DFT results

A surface O atom (bonded to 2 Al; accepting an H bond from N; 1.0 Å below the adsorbate-free surface's top heavy atom) beside reacted Ta(NtBu)(NEt2)3 (turned into C16H41N4Ta (with H2 from the slab, on O)) on am-Al₂O₃ with a surface OH concentration of 7.2 per nm² (θ = 0.45 nm⁻²) was studied in r2SCAN+rVV10 (remark: one small patch, and a learned potential made the glass; the surface is metastable, as it has a lower form; other products may be lower), where its bond length O-Al equals 1.76 Å and its hydrogen-bond length from H to its acceptor (accepted from N) equals 1.62 Å.